formula & space group & system & method & result & measured \\
\hline
Ba2PtPd3Ga4 & C222 & Cd substituting for Pd (5-fold site), 1 in 9 & PBEsol & length of lattice vector a 6.389 Å; unit cell dimension b 6.317 Å; c 10.37 Å; average distance from the dopant site to its 5 nearest neighbors 2.827 Å; lattice volume change on a per-atom basis 1.863 % & - \\
BeAg2SnS4 & I-4, #82 & In_Sn, 1 out of 4 & r²SCAN & length of lattice vector a 5.721 Å; c 10.35 Å; average distance from the dopant site to its 4 nearest neighbors 2.464 Å; lattice volume change on a per-atom basis -0.144 % & - \\
Sc5As4S & Immm, #71 & - & r²SCAN & length of lattice vector a 3.844 Å; unit cell dimension b 5.432 Å; c 19.21 Å; density ρ 4.609 g cm⁻³; mean distance to the closest neighbouring atom 2.704 Å; mean bond length at the As site for 6-fold coordination 2.716 Å & - \\
Ba2WO3F4 & Cc & P substituting for O (site 2 of 3), 1 in 12 & HSE06 & length of lattice vector a 11.74 Å; unit cell dimension b 9.572 Å; c 7.206 Å; average distance from the dopant site to its nearest neighbor 2.277 Å; lattice volume change on a per-atom basis 3.261 % & - \\
HfTi4NbN6 & Pm & - & r²SCAN & length of lattice vector a 5.299 Å; unit cell dimension b 3.054 Å; c 7.480 Å & - \\
WRuCu2Al6 & C2, #5 & - & r²SCAN & length of lattice vector a 4.277 Å; unit cell dimension b 15.16 Å; c 4.314 Å & - \\
Co4Ni8Cu & C2/m, #12 & - & r²SCAN & length of lattice vector a 7.664 Å; unit cell dimension b 3.543 Å; c 10.24 Å; density ρ 9.186 g cm⁻³; mean distance to the closest neighbouring atom 2.437 Å; angle β between the conventional lattice vectors a and c 92.27 degrees & - \\
Tl3SCl & C2/m, #12 & In_Tl (next to 3 S), 1 out of 18 & r2SCAN+rVV10 & length of lattice vector a 12.22 Å; unit cell dimension b 4.062 Å; c 12.09 Å; average distance from the dopant site to its 3 nearest neighbors 2.686 Å; lattice volume change on a per-atom basis -0.569 % & - \\
Ca2Rh3PtSn4 & P-4m2, #115 & - & r²SCAN & length of lattice vector a 4.365 Å; c 11.21 Å & - \\
Chevrel phase CaMo6S8 & - & Cl_S (next to 1 Ca and 3 Mo), 1 out of 16 & r²SCAN & length of lattice vector a 9.242 Å; c 11.39 Å; average distance from the dopant site to its 4 nearest neighbors 2.551 Å; lattice volume change on a per-atom basis 0.117 % & - \\
MnP-type platinum silicide & - & - & PBEsol & length of lattice vector a 5.585 Å; unit cell dimension b 3.608 Å; c 5.913 Å & a = 5.93 Å (oP8, on the paper's own axes) \\
RuNi7 & Fm-3m & Pd substituting for Ru, 1 in 4 & r²SCAN & length of lattice vector a 7.084 Å; average distance from the dopant site to its 12 nearest neighbors 2.525 Å; lattice volume change on a per-atom basis -0.004 % & - \\
Mg6RhAg & C2/m & Zn substituting for Mg (13-fold site), 1 in 24 & r²SCAN & length of lattice vector a 6.472 Å; unit cell dimension b 6.501 Å; c 7.896 Å; average distance from the dopant site to its 13 nearest neighbors 2.984 Å; lattice volume change on a per-atom basis -1.229 % & - \\
Hf4Ti4C5 & R3m, #160 & Mo_Ti (3-fold site), 6.25% Mo doping & r²SCAN & length of lattice vector a 6.343 Å; c 15.48 Å; average distance from the dopant site to its 3 nearest neighbors 2.113 Å; lattice volume change on a per-atom basis -0.224 % & - \\
RuNi2Ga3 & P4/mmm, #123 & Mn_Ni, 1 out of 8 & r²SCAN & length of lattice vector a 3.017 Å; c 8.359 Å; average distance from the dopant site to its 14 nearest neighbors 2.724 Å; lattice volume change on a per-atom basis 1.346 % & - \\
Pb2HgF6 & Immm & - & HSE06 & length of lattice vector a 4.166 Å; unit cell dimension b 5.798 Å; c 12.26 Å; density ρ 8.176 g cm⁻³; mean distance to the closest neighbouring atom 2.426 Å; minimum atomic pair distance r_min 2.380 Å & - \\
GeGa4Se7 & Pc, #7 & - & r²SCAN & length of lattice vector a 7.568 Å; unit cell dimension b 6.779 Å; c 13.12 Å & - \\
In5AlP3Sb3 & Cm, #8 & Sn_Sb (next to 4 In), 1 out of 9 & r²SCAN & length of lattice vector a 14.48 Å; unit cell dimension b 4.298 Å; c 12.47 Å; average distance from the dopant site to its 4 nearest neighbors 2.754 Å; lattice volume change on a per-atom basis -0.056 % & - \\
Ba5Au2Bi & Fmmm, #69 & Rb_Ba (14-fold site), 1 out of 20 & PBEsol & length of lattice vector a 12.48 Å; unit cell dimension b 12.47 Å; c 15.42 Å; average distance from the dopant site to its 14 nearest neighbors 3.810 Å; lattice volume change on a per-atom basis 0.867 % & - \\
FeNi5 & Pmmm, #47 & - & PBEsol & length of lattice vector a 2.459 Å; unit cell dimension b 3.475 Å; c 7.381 Å; density ρ 9.196 g cm⁻³; mean distance to the closest neighbouring atom 2.453 Å; minimum atomic pair distance r_min 2.451 Å & - \\
La3Ru2Sn7 & P2/m & - & r²SCAN & length of lattice vector a 4.721 Å; unit cell dimension b 4.714 Å; c 14.18 Å & - \\
IrCoCu2Al6 & P3m1, #156 & Mn_Ir, 1 out of 4 & r²SCAN & length of lattice vector a 4.080 Å; c 10.04 Å; average distance from the dopant site to its 11 nearest neighbors 2.553 Å; lattice volume change on a per-atom basis -0.727 % & - \\
Hg5S2Te3 & I-4m2, #119 & - & r²SCAN & length of lattice vector a 4.477 Å; c 31.45 Å & - \\
V8Ru & I4/mmm & Cr substituting for V (next to 2 Ru and 6 V), 1 in 24 & r²SCAN & length of lattice vector a 8.920 Å; c 2.968 Å; average distance from the dopant site to its 8 nearest neighbors 2.550 Å; lattice volume change on a per-atom basis -0.609 % & - \\